slab model of the tetragonal HfO₂ (101) surface (P42/nmc, free-standing, 3 cation layers), indexed on a 3.6 × 3.6 × 5.2 Å cell, with 4 H2O taken up on each face per 45 Å² cell by one-shot HSE06 on r2SCAN+rVV10 orbitals and geometries (remark: not checked against measurements; it may have no barrier to the lower form; sensitive to the arrangement of H; only metastable; the k-mesh can miss a band edge) -> two-surface average ionization energy (IE) 6.55 eV, Eea averaged over the two sides 0.98 eV, theoretical bandgap (counting any surface states) 5.56 eV
freestanding (001)-oriented ZrO₂ thin film 6 cation layers thick, cut from the ferroelectric orthorhombic Pca2_1 phase, polar axis c, with 1 × (OH⁻ added on the positive face and H⁺ added on the negative face) per 27 Å² cell by r2SCAN+rVV10 (remark: the same calculation in HSE06 missed its lab check; sensitive to the arrangement of H; the k-mesh can miss a band edge) -> depth of the bulk valence band maximum below the vacuum level of the positive polar face 6.78 eV, depth of the bulk valence band maximum below the vacuum level of the negative polar face 6.80 eV
unsupported 5-cation-layer Hf₀.₅Zr₀.₅O₂ (111) slab cleaved from the monoclinic P21/c phase, Hf and Zr in alternate planes, with 4 H2O taken up on each face per 49 Å² cell by one-shot HSE06 on r2SCAN+rVV10 orbitals and geometries (remark: not checked against measurements; sensitive to the arrangement of H; the k-mesh can miss a band edge) -> IP (surface with the higher vacuum level) 7.15 eV, ionization potential (IP) at the face with the lower vacuum level 7.04 eV, electron affinity referenced to the higher of the slab's two vacuum levels 1.56 eV, electron affinity (EA) on the lower-vacuum-level side 1.45 eV, theoretical bandgap (counting any surface states) 5.59 eV